Simulation summary

Within MS1, BaMoAsO6 (P-31c) is found to have a maximum atom-resolved spin moment of 0.801 Bohr magnetons.
Na4KI5 (R-3m) was studied in SevenNet-0 (machine-learned potential), where its G_VRH equals 7.23 GPa, its E_VRH equals 18.60 GPa, its C11 equals 23.09 GPa, its C12 equals 9.38 GPa, its C13 equals 10.65 GPa and its C33 equals 23.20 GPa.
Within r2SCAN, Ti3Se5 (C2/c, monoclinic) is found to have a crystal density of 5.340 g/cm³, a mean NN distance of 2.516 Å, an a of 12.26 Å, a unit-cell edge length b of 6.239 Å, a unit cell dimension c of 9.451 Å and an interaxial angle β in the conventional cell of 112.1 deg.
Na3Ag3As2 (R-3m) was studied in r2SCAN, where its electron effective mass m* equals 0.20 m₀.
SrCaS2O8 (R-3) (-0.8% uniaxial strain along [0001]) was studied in PBEsol, where its directionally averaged hole effective mass (harmonic mean) equals 2.820 m₀, its elastic strain energy equals 0.197 meV/atom and its uniaxial tensile stress (negative in compression) equals -0.366 GPa.
Rb2CaF2I2 (I4/mmm, tetragonal) was studied in OFR2, where its electron effective mass m* equals 0.36 m₀.
As measured, SiS2 (Ibam) has a formation enthalpy of -250.6 kJ/mol (298 K). Within rVV10, SiS2 (P63/mmc, hexagonal) is found to have an E_f of -0.17 eV atom⁻¹.
C10H12N2Se4 (P-1, triclinic) was studied in r2SCAN+D3(BJ), where its calculated energy band gap equals 2.62 eV.